Crystal, Space group, System, Method, Remark, Adsorption energy of HCOO by RPBE [eV]
Ni5Zn4Si2, "Immm, No. 71", slab: large, RPBE, −1.20 eV and −1.57 eV on other faces, -1.21